Simulation summary

hafnium(IV) silicate (Cmmm), (010) surface plane, 13.0 Å thick by PBEsol -> mean nearest-neighbour (NN) spacing 1.846 Å, slab thickness between the outermost nuclei 12.32 Å, smallest interatomic separation 1.739 Å